DFT results

With ωB97M-V/SMD//B3LYP-D4, we obtain for aqueous H$_2$O$_2$ oxidation of the Ge-Si bond in a Ge(OSiH$_3$)$_2$(SiH$_3$)-SiH$_3$ cluster representing SiGe with a native oxide layer (stepwise oxidation mechanism, 3 additional explicit waters, etchant concentration 1 mol/L) (remark: this method missed its lab check) an electronic energy of the reactant complex relative to the separated reactants of -41.1 kJ/mol, an electronic energy of the first transition state relative to the separated reactants (Si-O forms, Ge-Si breaks and H transfer) of 44.1 kJ/mol, an electronic energy of the intermediate relative to the separated reactants (with the bond broken and nothing in its place) of -9.3 kJ/mol, an electronic energy of the second transition state relative to the separated reactants (Ge-O forms, O-O breaks and 2 H transfers) of 29.7 kJ/mol and an electronic energy of the product complex relative to the separated reactants of -492.9 kJ/mol.
Calculations on the In-P hydrolysis step in acidic wet etching of InP (modeled by the InCl$_2$(H$_2$O)-PH$_2$ cluster) with aqueous H$_3$O⁺ (hydrolytic pathway, 1 M etchant, 3 added explicit waters) with ωB97M-V/SMD//B3LYP-D4 (remark: this method missed its lab check; includes the metal's uptake of water; the metal may hold too few waters) yield an electronic energy of the reactant complex relative to the separated reactants of -42.7 kJ/mol, an electronic energy of the first transition state relative to the separated reactants (H transfer) of 13.5 kJ/mol, an electronic energy of the intermediate relative to the separated reactants (with the bond whole and no new group other than water on the metal) of -68.9 kJ/mol, an electronic energy of the second transition state relative to the separated reactants (In-P breaks) of -47.7 kJ/mol and an electronic energy of the product complex relative to the separated reactants of -61.7 kJ/mol.